DFT results

yttrium iridium carbide Y3IrC4 in Immm, orthorhombic by r2SCAN → interband ε2 (0.5 eV) 8.5, interband ε2 (0.75 eV) 8.0, interband ε2 (1 eV) 9.9, interband ε2 (1.25 eV) 13, interband ε2 (1.5 eV) 12, interband ε2 (2 eV) 9.7
CsSbF6 in R-3m, rhombohedral by r2SCAN → theoretical least direct gap 6.27 eV, theoretical band gap with spin-orbit coupling 6.28 eV
RbBi2(SeO3)F5 in P21/c, monoclinic by r²SCAN shifted to the HSE06 gap → refractive index at 589 nm (at 28° from a) 1.85, refractive index at 589 nm (along b) 1.92, refractive index at 589 nm (at 29° from c) 1.92
Ag2GaAl3 in P63/mmc by r2SCAN → interband ε2 (0.5 eV) 135, interband ε2 (0.75 eV) 108, interband ε2 (1 eV) 97, interband ε2 (1.25 eV) 64, interband ε2 (1.5 eV) 52, interband ε2 (2 eV) 29
KNpGeBr6 in P-31c, trigonal by r²SCAN+rVV10 shifted to the HSE06 gap → refractive index at long wavelengths 1.86, electronic permittivity 3.45, refractive index at 589 nm 1.90, birefringence at long wavelengths 0.018, birefringence at 589 nm 0.020, Abbe number 28
NbW6Mo5 intermetallic in Immm, orthorhombic by r2SCAN → shear modulus 139 GPa, Young's modulus 359 GPa, Poisson ratio 0.29, density 14.6 g/cm³, hydrostatic bulk modulus 288 GPa, universal anisotropy index 0.12
Ag2Zn2Al3 intermetallic in C2/m, monoclinic by r2SCAN → field gradient Vzz (Ag) 1.89 ×10²¹ V/m², field gradient's asymmetry (Ag) 0.17, field gradient Vzz (Zn) -2.68 ×10²¹ V/m², field gradient's asymmetry (Zn) 0.83, quadrupole coupling size (Zn) 7.90 MHz, highest NQR line (Zn) 2.15 MHz
sodium osmium fluoride NaOsF8 in P4/nmm, tetragonal by r²SCAN shifted to the HSE06 gap → onset of direct absorption at 1 per μm 2.85 eV, theoretical onset above band gap 0.03 eV, onset of direct absorption at 10 per μm 2.87 eV, direct absorption at 589 nm 0.00 per μm, efficiency of an ideal solar cell 0.5 μm thick by direct absorption 1.7 %